Ag2CO3 (P21/m), at 4 GPa by DFT (r2SCAN) -> elastic Debye temperature θD 269.1 K
AuGeBi (P3m1) by DFT-PBEsol (remark: without LO-TO splitting) -> highest optical phonon frequency at Γ 158 cm^-1